1. La2PtCu3Al4 in C222, Pb-for-Al substitution (PbAl) (site 2 of 3), 1 out of 12: MS-B86bl (remark: doubtful: it includes the strain energy of another functional's geometry) ΔE_sub 0.35 eV
2. Ta3Mo5C4N4 in Cm, P-for-C substitution (PC) (site 3 of 3), 1 out of 8: hybrid DFT (HSE06) ΔE_sub 1.10 eV
3. Ta2Co in I4/mcm, Pb-for-Co substitution (PbCo), 1 out of 8: r2SCAN+rVV10 ΔE_sub 2.68 eV
4. Ti3AlN2 MAX phase, Bi-for-Ti substitution (BiTi) (6-fold site), 1 out of 24: DFT (r2SCAN) ΔE_sub 10.43 eV
5. L12 TiAl3 in Pm-3m, In substituting for Al, 1 in 24: r2SCAN+SOC ΔE_sub 0.80 eV
6. HfCuZn in P31m, Pd-for-Cu substitution (PdCu) (next to 6 Hf and 3 Zn), 1 out of 9: hybrid DFT (HSE06) ΔE_sub -1.34 eV
7. ordered HfS1.25Se0.75 in P3m1, Sc-for-Hf substitution (ScHf) (site 2 of 4), 1 out of 12: r2SCAN+rVV10 ΔE_sub 0.44 eV
8. YRuSn3 in I4mm, Ta-for-Y substitution (TaY), 1 out of 5: DFT (r2SCAN) ΔE_sub 4.54 eV